Calculated properties

We ran r2SCAN meta-GGA on diplatinum silicide (I4/mmm) (under (011)[100] shear, all other stress components relaxed) and found that its d(Pt–Si) of the most stretched bond at shear strain γ = 0% is 2.471 Å, its d(Pt–Si) of the most stretched bond at shear strain γ = 1.4% is 2.485 Å, its d(Pt–Si) of the most stretched bond at shear strain γ = 3.5% is 2.508 Å, its d(Pt–Si) of the most stretched bond at shear strain γ = 5.2% is 2.528 Å, its d(Pt–Si) of the most stretched bond at shear strain γ = 6.1% is 2.538 Å and its d(Pt–Si) of the most stretched bond at shear strain γ = 7% is 2.548 Å.